Calculated properties

SevenNet-l3i5 (machine-learned potential) run on Na2RuBr6 (#225) finished: formation energy per atom = -0.86 eV per atom
SCAN run on Rb2AsOF5 (#107) (remark: doubtful: it includes the strain energy of another functional's geometry) finished: formation energy per atom = -2.56 eV per atom
hybrid DFT (HSE06) run on Pt3S2Se2Te2 (#8) (remark: doubtful: it includes the strain energy of another functional's geometry) finished: formation energy per atom = -0.42 eV per atom
RPA@r2SCAN run on LaO2 (#139) finished: formation energy per atom = -2.54 eV per atom
r2SCAN-L run on MoPtS3Te (#156) (remark: doubtful: it includes the strain energy of another functional's geometry) finished: formation energy per atom = -0.40 eV per atom
DFT (LDA) run on KLi5F6 (#12) (remark: doubtful: it includes the strain energy of another functional's geometry) finished: formation energy per atom = -3.00 eV per atom
DFT-PBEsol run on ZrMn2O6 (#162) (remark: not the ground state) finished: formation energy per atom = -2.32 eV per atom
PET-OMat-S (machine-learned potential) run on TbY2Si6 (#166) (remark: not the ground state) finished: formation energy per atom = -0.55 eV per atom
MACE-MPA-0 (machine-learned potential) run on La2Co2PbSi (#99) finished: formation energy per atom = -0.40 eV per atom
DFT (r2SCAN) run on PbSn3Te2Se2 (#65) finished: formation energy per atom = -0.36 eV per atom
MACE-MPA-0 (machine-learned potential) run on MnFe2Co3 (P4/mmm) finished: formation energy per atom = -0.05 eV per atom
hybrid DFT (HSE06) run on V3Co2Ir (C2/m) finished: formation energy per atom = -0.06 eV per atom
hybrid DFT (HSE06) run on Sn5SiP6 (#8) (remark: doubtful: it includes the strain energy of another functional's geometry) finished: formation energy per atom = 0.03 eV per atom
r2SCAN+rVV10 run on HfNbS2Te2 (#156) finished: formation energy per atom = -1.10 eV per atom
optB86b-vdW run on AgCuHfSe3 (#63) (remark: doubtful: it includes the strain energy of another functional's geometry) finished: formation energy per atom = -0.66 eV per atom
DFT (LDA) run on Rb2NaRhBr6 (P-3m1) finished: formation energy per atom = -1.47 eV per atom